Computed values

At the HSE06 level, Sr3ScAs3 (Pnma, no. 62) shows a calculated lowest direct bandgap of 2.00 eV and a calculated band gap with SOC of 1.81 eV.
According to r2SCAN, Ag2HgF8 (P4/mcc, no. 124) has a calculated lowest direct bandgap of 1.54 eV and a calculated band gap with SOC of 1.41 eV.